DFT results

formula & symmetry & system & theory & remark & result & experiment \\
\hline
orthorhombic SnCSi$_{22}$ & Amm2 & - & r2SCAN & - & formation energy 0.08 eV per atom & - \\
alpha-quartz SiO$_{2}$ & - & (0001) surface plane, thickness t = 7.3 Å & HSE06@PBE & - & ionization potential 9.87 eV & SiO2 (amorphous): ionisation energy 9.4 eV \\
cubic Ge$_{5}$C$_{3}$ & P-43m & - & SCAN & - & formation energy 0.62 eV per atom & - \\
D023 HfAl$_{3}$ & - & (100) surface plane, thickness t = 4.0 Å & PBE & - & mean distance to the nearest neighbour 2.709 Å; distance between the film's outermost nuclei 2.871 Å; shortest distance between two atoms 2.589 Å & - \\
hexagonal nickel molybdenum phosphide NiMoP$_{2}$ & P6$_{3}$/mmc & (10-10) surface plane, thickness t = 11.6 Å & PBE & - & computed band gap 0.00 eV & - \\
Ta3CN2 & Amm2 & (010) surface, 18.4 Å film & RPBE & - & density of states within about 0.2 eV of the Fermi level 0.346 states/eV per atom & - \\
tetragonal Fe-Co-Ni compound FeCoNi & I4mm & (100) surface plane, thickness t = 4.9 Å & r2SCAN & doubtful: it includes the strain energy of another functional's geometry & surface energy 2.53 J/m² & - \\
rhombohedral lithium tantalum niobium oxide Li$_{2}$TaNbO$_{6}$ & R3 & neutral Nb-on-Ta antisite (Nb$_{Ta}$), 40 atoms/cell & HSE06@PBE & - & computed widest gap near the Fermi level 5.933 eV; computed gap between filled and empty levels 5.933 eV & - \\
rhombohedral scandium gallium oxide ScGaO$_{3}$ & R-3 & (11-20) surface plane, thickness t = 5.2 Å & PBE & - & surface energy 1.22 J/m² & - \\
BiSb3Se3Te3 & Cm & S substituting for Te (site 3 of 3), 1 in 9 & PBEsol+D3(BJ) & doubtful: it includes the strain energy of another functional's geometry & substitution energy -0.34 eV & - \\
monoclinic GeSi$_{2}$N$_{4}$ & P2$_{1}$/m & - & LDA & - & formation energy -1.11 eV per atom & - \\
NaBH4 & P42/nmc & (001) surface, 8.7 Å film & HSE06 & - & computed band gap 6.91 eV & - \\